Calculated properties

DFT-PBE predicts that CdPbSTe (P4/mmm) has a lattice constant a of 4.417 Å, a lattice constant c of 5.873 Å, a density of 6.946 g/cm³, a mean distance to the nearest neighbour of 2.936 Å, a shortest distance from Cd to its first shell of neighbours of 2.936 Å and a longest distance from Cd to its first shell of neighbours of 3.123 Å.